B₂PN, isolated sheet
functional: DFT-r2SCAN
calculated smallest direct gap: 2.115 eV

GaBP2 [P-4m2], -2% biaxial strain in the (001) plane
functional: DFT (LDA)
remark: doubtful: the gap is so narrow that the bands may be crossed or inverted
calculated smallest direct gap: 0.709 eV

rhombohedral NbTaLi₂O₆ [R3, #146]
functional: GW (G0W0 from PBE)
calculated smallest direct gap: 5.183 eV

orthorhombic InB₅N₆ [Amm2, #38]
functional: PBE+D3(BJ)
calculated smallest direct gap: 0.820 eV